Calculated properties

| Formula | Space group | Case | Method | Remark | Highest phonon wavenumber at q = 0 (without LO–TO splitting) [cm-1] |
|---|---|---|---|---|---|
| ordered Hg₀.₄Zn₀.₆Se₀.₈Te₀.₂ | R3m | -0.5% (0001) biaxial strain | Stillinger-Weber (force field) | without LO-TO splitting | 319 |
| RhTa | P2/m | - | DFT (PBEsol) | without LO-TO splitting | 198 |